When a-Ge-S-Ga (34 at.% S and 16 at.% Ga, balance Ge) is calculated with r2SCAN+rVV10 (remark: a learned potential made the glass), the density (d) is 4.287 g/cc, the elastic modulus is 65.914 GPa, the mean coordination is 3.490, the mean bond length is 2.403 angstrom and the formation energy per atom is -0.190 eV atom⁻¹. We ran r2SCAN+rVV10 on a-Ge-S-Sb (36 at.% S and 20 at.% Sb, balance Ge) (remark: a learned potential made the glass) and found that its mass per unit volume is 4.43 g/cc. We ran r2SCAN+rVV10 on amorphous silicon strontium oxide (Si₀.₈₅Sr₀.₁₅O₁.₈₅) (remark: a learned potential made the glass) and found that its mass per unit volume is 2.67 g/cc. We ran a learned potential on amorphous tantalum silicon aluminum oxide (Si/(Ta+Si+Al) = 0.31, Al/(Ta+Si+Al) = 0.27) and found that its mass per unit volume is 4.421 g/cc, its number density (ρ_N) is 65.366 atoms/nm³ and its cation coordination number (average) is 4.550. When amorphous Fe-B-Al alloy (20 at.% B and 6 at.% Al, balance Fe) is calculated with r2SCAN (remark: a learned potential made the glass), the density (d) is 7.015 g/cc, the mean coordination is 12.135, the mean bond length is 2.477 angstrom and the formation energy per atom is -0.015 eV atom⁻¹. When amorphous hafnium lutetium lanthanum oxide (Lu/(Hf+Lu+La) = 0.28, La/(Hf+Lu+La) = 0.22) is calculated with r2SCAN+rVV10 (remark: a learned potential made the glass), the mass per unit volume is 8.59 g/cc. We ran r2SCAN+rVV10 on amorphous zinc tungsten indium oxide (W/(Zn+W+In) = 0.2, In/(Zn+W+In) = 0.06) (remark: a learned potential made the glass) and found that its mass per unit volume is 5.93 g/cc. We ran r2SCAN+rVV10 on a-Sb-S-Te-Se (17 at.% S, 17 at.% Te and 11 at.% Se, balance Sb) (remark: a learned potential made the glass) and found that its density (d) is 5.487 g/cc, its elastic modulus is 25.104 GPa, its mean coordination is 2.729, its mean bond length is 2.759 angstrom and its formation energy per atom is -0.055 eV atom⁻¹. When amorphous silicon yttrium oxide (Y/(Si+Y) = 0.43) is calculated with a learned potential, the mass per unit volume is 3.600 g/cc, the number density (ρ_N) is 72.907 atoms/nm³ and the cation coordination number (average) is 5.119. We ran r2SCAN+rVV10 on a-Te-Se-Ge (33 at.% Se and 27 at.% Ge, balance Te) (remark: a learned potential made the glass) and found that its density (d) is 4.875 g/cc, its elastic modulus is 19.121 GPa, its mean coordination is 2.577, its mean bond length is 2.537 angstrom and its formation energy per atom is -0.058 eV atom⁻¹. We ran r2SCAN on amorphous Zr-Cu-Ti alloy (33 at.% Cu and 28 at.% Ti, balance Zr) (remark: a learned potential made the glass) and found that its density (d) is 6.567 g/cc, its mean coordination is 12.31, its mean bond length is 2.928 angstrom and its formation energy per atom is 0.018 eV atom⁻¹. We ran r2SCAN on a-W-Ni-P-B (25 at.% Ni, 25 at.% P and 15 at.% B, balance W) (remark: a learned potential made the glass) and found that its mass per unit volume is 11.5 g/cc.